First-principles data

ordered In0.75Ga0.25Se (P3m1, no. 156); PBE+D3; average electron effective mass 0.07 m₀
YSc2N3 (P4/mmm); HSE06; calculated E_g^dir 0.900 eV